Calculations on a neutral Te vacancy (site 4 of 6) in monoclinic BiSb3Te6 (space group Cm, no. 8) (30-atom cell, from the pure elements) with LDA yield an E_form of 1.2 eV. With PBE, we obtain for a rhombohedral GaInAsBi(11-20) slab (space group R3m, no. 160) (4.5 Å film) an average nearest-neighbor distance of 2.577 angstrom, a geometric slab thickness excluding atomic radii of 3.064 angstrom and a minimum atomic pair distance r_min of 2.464 angstrom. With r2SCAN+rVV10, we obtain for an AuCu3-type LuGa3(111) slab (9.6 Å film) (remark: doubtful) a D(E) averaged from about 0.2 eV below to about 0.2 eV above EF of 0.384 states/eV per atom. With r2SCAN0, we obtain for a neutral Zn vacancy in tetragonal zinc manganite (ZnMn2O4) (space group I41/amd, no. 141) (28-atom cell) (remark: not the ground state; doubtful: the step to a band edge, which was taken from another method's bands, may not hold here) a calculated largest Eg near the Fermi energy of 2.099 eV and a calculated energy gap between occupied and unoccupied states of 0.000 eV. In experiments on ZnMn2O4 (spinel, I41/amd), the band gap is 1.7 eV (p-type). Calculations on a neutral Ni vacancy (site 6 of 8) in monoclinic Ni8GeSi3 (space group Pm, no. 6) (24-atom cell, from the pure elements) with SevenNet-0 (machine-learned potential) yield an E_form of 0.7 eV. Calculations on Sb2Se3 (space group Pnma) with PBE+D3(BJ) yield an a of 11.67 angstrom, a unit-cell edge length b of 3.987 angstrom and a length of lattice vector c of 11.33 angstrom. As measured, it has a = 11.68 Å (300 K, on the paper's own axes). With PBEsol, we obtain for rhombohedral NaAgClBr (space group R3m, no. 160) an a of 4.060 angstrom and a length of lattice vector c of 19.14 angstrom. Calculations on a neutral As vacancy (site 1 of 6) in GaAlAs2 (space group P3m1) (48-atom cell) with PBEsol (remark: doubtful: the moment doesn't fit the electron count, so bands are partly filled on this k-mesh) yield a calculated energy gap between occupied and unoccupied states of 0.000 eV. Calculations on rhombohedral InCu3O2 (space group R-3m, no. 166) with MACE-MPA-0 (machine-learned potential) yield a mean atomic volume of 16 A^3/atom. With PBE, we obtain for a trigonal K3BrI2(10-10) slab (space group P-3m1, no. 164) (8.6 Å film) an ionization energy of 4.7 eV. With r2SCAN, we obtain for chalcopyrite magnesium germanium arsenide a formation enthalpy of -0.4 eV atom⁻¹. With PBEsol, we obtain for a neutral W antisite on the Ru site (site 2 of 2) in hexagonal WMoRu6 (space group P-6m2, no. 187) (24-atom cell) a D(E) averaged from about 0.4 eV below to about 0.4 eV above EF of 0.886 states/eV per atom.